Simulation summary

We ran r2SCAN+U shifted to the HSE06 gap on CH3CeO7S in P41 and found that its ordinary refractive index at 589 nm is 1.63 and its c-axis refractive index at 589 nm is 1.61.

When orthorhombic Sb2O3 in Pccn is calculated with r2SCAN shifted to the HSE06 gap, the real part of the refractive index for E ∥ a at 589 nm is 2.13, the refractive index nb at 589 nm is 2.31 and the c-axis refractive index at 589 nm is 2.31. Experimentally, it has a refractive index of 2.35 (valentinite, at 589 nm, anisotropic crystal).

We ran r2SCAN+rVV10 shifted to the HSE06 gap on K3CePu2Se6 in C2/m and found that its RI at 589 nm (close to the ab-plane normal) is 2.11, its index of refraction at 589 nm along a principal axis tilted 4° from a is 2.35 and its refractive index nb at 589 nm is 2.39.

We ran r2SCAN+rVV10 shifted to the HSE06 gap on strontium cerium phosphide (SrCeP2) in R-3m and found that its ordinary refractive index at 589 nm is 4.21 and its c-axis refractive index at 589 nm is 3.27.

We ran r2SCAN+rVV10 shifted to the HSE06 gap on cesium zinc neptunium sulfide (CsZnNpS3) in Cmcm and found that its real part of the refractive index for E ∥ a at 589 nm is 2.66, its refractive index nb at 589 nm is 2.22 and its c-axis refractive index at 589 nm is 2.48.

We ran r2SCAN+rVV10 shifted to the HSE06 gap on calcium magnesium tin chloride (Ca2MgSnCl8) in P2/m and found that its index of refraction at 589 nm along a principal axis tilted 38° from a is 1.84, its 589 nm refractive index for polarization 38° off the c-axis is 1.87 and its refractive index nb at 589 nm is 1.90.

We ran r2SCAN shifted to the HSE06 gap on Y5O4F7 in C2 and found that its n(589 nm, E ⊥ ab) is 1.72, its refractive index nb at 589 nm is 1.75 and its real part of the refractive index for E ∥ a at 589 nm is 1.75.

When silver lead chloride (AgPb5Cl12) in C2/m is calculated with r2SCAN+rVV10 shifted to the HSE06 gap, the 589 nm refractive index for polarization 36° off the c-axis is 1.97, the index of refraction at 589 nm along a principal axis tilted 52° from a is 2.08 and the refractive index nb at 589 nm is 2.26.

When K2PdTeS in Imm2 is calculated with r2SCAN+rVV10 shifted to the HSE06 gap, the real part of the refractive index for E ∥ a at 589 nm is 3.58, the refractive index nb at 589 nm is 2.10 and the c-axis refractive index at 589 nm is 2.87.

When LiH2AsO4 in Pna21 is calculated with r2SCAN shifted to the HSE06 gap, the real part of the refractive index for E ∥ a at 589 nm is 1.54, the refractive index nb at 589 nm is 1.59 and the c-axis refractive index at 589 nm is 1.60.

We ran r2SCAN+rVV10 shifted to the HSE06 gap on CsCe2CuSeS3 in Cmcm and found that its real part of the refractive index for E ∥ a at 589 nm is 2.41, its refractive index nb at 589 nm is 2.34 and its c-axis refractive index at 589 nm is 2.47.

When barium manganese selenide (BaMnSe2) in P21/c is calculated with r2SCAN+rVV10 shifted to the HSE06 gap, the index of refraction at 589 nm along a principal axis tilted 38° from a is 2.43, the 589 nm refractive index for polarization 30° off the c-axis is 2.45 and the refractive index nb at 589 nm is 2.51.